We ran HSE06+D3(BJ) on dehydroxylated pyrophyllite (Al₂Si₄O₁₁) (+2.25% equibiaxial strain in (001), other strain components zero) (remark: without LO-TO splitting) and found that its highest zone-center phonon is 1106 cm-1. When wurtzite gallium monophosphide (P6₃mc, hexagonal) (1.5 GPa) is calculated with PBEsol, the lowest optical phonon at the zone centre (negative if imaginary) is 71.74 cm⁻¹, the mean electronic relative permittivity is 10.28 and the long-wavelength refractive index (mean over directions) is 3.205. Measurements on GaP (F-43m) at ambient pressure find a refractive index of 3.31. Measurements on GaP (zincblende, F-43m) at ambient pressure find an electronic permittivity of 9.04. When strontium metavanadate (C2/m, monoclinic) (using the CaV₂O₆ cell parameters) is calculated with PBEsol, the mean distance to the nearest neighbour is 1.787 Å and the mean distance from the Sr site to its 6 nearest neighbours is 2.445 Å. When NaRbBi₂Te₄ (C2, monoclinic) is calculated with PBEsol+D3(BJ), the formation energy is -0.43 eV/atom. We ran PBEsol on SrCu₂SiS₃Se (P1, triclinic) and found that its calculated band gap is 1.55 eV. We ran r2SCAN on Zn₄As₂IBr (I4̄, tetragonal) (+0.8% (100) biaxial strain) and found that its energy relative to the unstrained cell is 0.525 meV/atom and its mean in-plane stress, positive in tension is 0.398 GPa. When NbPt2Al (P4/mmm) is calculated with HSE06, the calculated band gap is 0.00 eV. When TaIrSi (F4̄3m, cubic) is calculated with RS-DDH, the calculated band gap is 1.14 eV. When ScZr3O (Pm-3m) is calculated with r2SCAN, the volume is 18.8 Å³/atom. When In2AlGaSSe3 (Cm) is calculated with r²SCAN+D3(BJ) (remark: doubtful), the electron effective mass is 0.18 m_e. We ran r²SCAN+rVV10 on NiCu₃ (Pm3̄m, cubic) and found that its formation energy is 0.02 eV/atom. We ran PBEsol on BaMgSe2 (Cmcm) and found that its electron effective mass is 0.44 m_e.